DFT results

| compound | space group | method | theoretical bandgap energy [eV] | experiment |
|---|---|---|---|---|
| zinc-blende GaAs | F-43m | SCAN | 0.8 | band gap 1.42 eV (cubic, direct) |